Computed values

formula  case  method  outward relaxation of surface Ir atoms relative to the slab center [angstrom]
half-Heusler MnIrSb(100)  top layer a half-occupied layer of Ir, then MnSb  DFT (r2SCAN)  -0.25